Computed values

When ZrPdNiAl (F-43m) is calculated with DFT-r2SCAN, the energy of formation is -0.7 eV/atom. We ran DFT-HSE06 on Cu2HgGeSe2Te2 (Fmm2, No. 42) and found that its energy of formation is -0.3 eV/atom. When Cu2O3 (Fdd2) is calculated with DFT-r2SCAN, the energy of formation is -0.6 eV/atom. We ran DFT-r2SCAN on K2Sn2PSb (P3m1, No. 156) and found that its energy of formation is -0.4 eV/atom. When TiVC (I41md) is calculated with DFT-r2SCAN, the energy of formation is -0.6 eV/atom. We ran r2SCAN+D3(BJ)-ATM on RbAlCl6 (P1, No. 1) (remark: doubtful: it includes the strain energy of another functional's geometry) and found that its energy of formation is -1.6 eV/atom. We ran SCAN+rVV10 on BaCaZnSn (F-43m, No. 216) (remark: doubtful: it includes the strain energy of another functional's geometry) and found that its energy of formation is -0.5 eV/atom. When NaIn3P2Te2 (P-4m2, No. 115) is calculated with r2SCAN+D3(BJ) (remark: doubtful: it includes the strain energy of another functional's geometry), the energy of formation is -0.5 eV/atom. When WAg3 (Pmmm) is calculated with DFT-PBEsol, the energy of formation is 0.5 eV/atom. When Ga4PAs3 (Pm, No. 6) is calculated with DFT-r2SCAN, the energy of formation is -0.5 eV/atom. When BaSrMgAs2 (Cmc2_1, No. 36) is calculated with MACE-MPA-0 (machine-learned potential), the energy of formation is -1.1 eV/atom. When MgCd5S2Te4 (P3m1, No. 156) is calculated with DFT-r2SCAN, the energy of formation is -0.7 eV/atom. We ran DFT-r2SCAN on Sc2Ga2InN5 (Immm, No. 71) and found that its energy of formation is -0.9 eV/atom. When PbSi3Ge4 (R3m, No. 160) is calculated with BLYP, the energy of formation is 0.1 eV/atom. When GaAl5N3P3 (P3m1, No. 156) is calculated with DFT (LDA) (remark: doubtful: it includes the strain energy of another functional's geometry), the energy of formation is -0.9 eV/atom. When ZrPtSSe3 (Pm) is calculated with rVV10, the energy of formation is -0.8 eV/atom.